{"compound": "V2WMn", "space_group": "P4/mmm", "method": "r²SCAN", "elastic constant (C11) [GPa]": 308, "elastic constant (C12) [GPa]": 56.8, "elastic constant (C13) [GPa]": 75.4, "elastic constant (C33) [GPa]": 311, "elastic constant (C44) [GPa]": 101, "elastic constant (C66) [GPa]": 94.5}
{"compound": "MnPt5", "space_group": "C2/m", "method": "r²SCAN", "elastic constant (C11) [GPa]": 309, "elastic constant (C12) [GPa]": 195, "elastic constant (C13) [GPa]": 192, "elastic constant (C22) [GPa]": 359, "elastic constant (C23) [GPa]": 157, "elastic constant (C33) [GPa]": 379}